{"compound": "CH3N(a) → CH3(a) + N(a) on the Si-terminated (110) face of Mo5Si3", "method": "r²SCAN+rVV10//rev-vdW-DF2", "remark": "the same calculation in rev-vdW-DF2 missed its lab check", "barrier height from the adsorbed reactant to the transition state [eV]": 2.40}